Calculated properties

amorphous InGaZnO4 of low density (4.75 g/cm³), O atom (bonded to 1 In, 1 Ga and 2 Zn; 3.89 Å from the defect) at interstitial H (charge -1; as H on metal; nearest metals Ga at 1.6 Å, Ga at 3.3 Å, Zn at 3.5 Å, Zn at 3.5 Å and Ga at 3.6 Å) by LAK on r2SCAN geometries (remark: such values missed their lab check; a learned potential made the glass; usually not the lowest form at this charge; includes a lasting rearrangement of the glass) -> ¹⁷O quadrupole coupling C_Q (eQV_zz/h) -2.23 MHz